Calculations on 2H-Au (+5.4% shear strain between [1-100] and [0001]) with EAM (force field) yield an elastic strain energy of 3.256 meV/atom and a tangential stress of 1.148 GPa.
Calculations on AgIn (P-6m2) (+1.5% uniaxial strain along [11-20]) with GGA-PBE yield a N(E) within ~0.2 eV of EF of 0.317 states/eV per atom, an average electron speed at the Fermi level of 10.99 10⁵ m/s, an elastic strain energy of 0.614 meV/atom and a uniaxial tensile stress (negative in compression) of 0.603 GPa.
With GGA-PBEsol, we obtain for CSi2N4 (P21/m) an avg. NN distance at the C site (4 neighbors) of 1.524 angstrom.
With GGA-PBEsol, we obtain for HfZr5N6 (#187) (+2.25% shear strain between [0001] and [1-100]) a mean distance to the closest neighbouring atom of 2.249 angstrom, a min. Zr–1NN distance of 2.248 angstrom and a longest Zr–X distance (X = first-shell neighbor) of 2.307 angstrom.
With GGA-PBE, we obtain for KLaHf2O6 (Amm2) (at 8 GPa, started as Cm) a calculated smallest direct gap of 3.702 eV.
With PET-OMAD-S (machine-learned potential), we obtain for Ca4BiAs (#107) (at 2 GPa) a mean atomic volume of 27.7 A^3/atom.
Calculations on WMoO6 (#25) with GGA-PBEsol yield a mean atomic volume of 13.9 A^3/atom.
With LDA, we obtain for GeTiO3 (Amm2) a calculated band gap of 1.83 eV.